Relaxed structures from a DFT study of the gas-phase oxidative addition Co(CH2CHCH2)(CO)2 + CH3OH → CoH(CH2CHCH2)(CH3O)(CO)2

They can include metastable forms and fragments. Learned potentials proposed many of the starting structures.

A free molecule (6 C, 1 Co, 9 H and 3 O atoms, singlet), relaxed in ωB97X-D3(BJ):
19
pbc="F F F"
Co -0.074 -0.587 -0.28
C 1.289 -0.362 1.252
H 1.084 0.691 1.463
H 1.335 -1.05 2.1
C 1.938 -0.725 0.055
H 2.375 -1.726 -0.025
C 1.716 0.017 -1.12
H 1.539 1.094 -1.07
H 2.073 -0.393 -2.069
C -1.561 1.741 0.519
H -1.641 2.846 0.478
H -2.498 1.339 0.071
H -1.58 1.459 1.598
O -0.406 1.326 -0.137
C -1.31 -1.212 0.857
O -2.064 -1.656 1.58
C -0.906 -0.463 -1.877
O -1.422 -0.312 -2.874
H 0.115 -2.028 -0.523
